First-principles data

| Compound | Symmetry | System | Method | Remark | Energy change of the overall reaction per etched atom [eV] |
|---|---|---|---|---|---|
| clean (0001) facet of α-Al2O3 | - | reaction Al* + 3 Hdmae(g) → Al vacancy holding 3 H + Al(dmae)3(g) (dmae = 2-dimethylaminoethoxide) at a top Al atom (originally bonded to 3 O), 1.37 nm² surface cell | ωB97M-V//r2SCAN+rVV10 | r2SCAN+rVV10 missed its lab check on which materials etch | -2.17 |
| ZnF2 in its bulk form | P42/mnm | etch reaction ZnF2(s) + 2 H2(g) → ZnH2(g) + 2 HF(g) | RPBE//r2SCAN+rVV10 | only r2SCAN+rVV10 has a lab check's verdict | 2.15 |
| chlorinated m-HfO2(-111) with 9.2 Cl/nm² | - | reaction Hf* + 4 Cl* + PEt3(g) → Hf vacancy + HfCl4(PEt3)(g) at a top Hf atom (originally bonded to 4 O and 3 Cl), 1.31 nm² surface cell | r2SCAN+rVV10 | not checked against measurements; includes the strain of a crowded layer; may include a rearrangement of the surface | 0.37 |
| fluorinated bixbyite In2O3(111), F areal density 3.4 × 10¹⁴ cm⁻² | - | reaction In* + 3 F* + CH3OH(g) → In vacancy + InF2(OCH3)(g) + HF(g) at a top In atom (originally bonded to 3 O and 3 F), 1.78 nm² surface cell | HSE06-D3(BJ)//r2SCAN+rVV10 | r2SCAN+rVV10 missed its lab check on which materials etch | 6.45 |
| fluorinated monoclinic ZrO2(-111), with 18.0 F per nm² | - | reaction Zr* + 4 F* + 2 HNMe2(g) → Zr vacancy + ZrF2(NMe2)2(g) + 2 HF(g) at a top Zr atom (originally bonded to already come out onto the surface, 6.4 Å from its site, and has 6 F), in a rebuilt form of the surface, 1.33 nm² cell | ωB97M-V//r2SCAN+rVV10 | r2SCAN+rVV10 missed its lab check on which materials etch; the surface has many rebuilt forms, and lower ones may exist; the surface is metastable, as it has a lower form | 4.88 |
| MgF2 in its bulk form | P42/mnm | etch reaction MgF2(s) + CH3OH(g) → MgF(OCH3)(g) + HF(g) | r2SCAN+rVV10 | - | 5.03 |
| LaF3(0001) | - | reaction La* + 3 F* + PMe3(g) → La vacancy + LaF3(PMe3)(g) at a top La atom (originally bonded to 9 F), 1.33 nm² surface cell | ωB97M-V//r2SCAN+rVV10 | not checked against measurements | 5.63 |
| amorphous AlOF (a-AlOF) | - | reaction Al* + 3 F* + 2 C2H6(g) → Al vacancy + AlF(C2H5)2(g) + 2 HF(g) at a top Al atom (originally bonded to 4 F and 2 O), 1.39 nm² cell of a rebuilt version of the surface | rev-vdW-DF2//r2SCAN+rVV10 | r2SCAN+rVV10 missed its lab check on which materials etch; one site of one small amorphous model | 8.48 |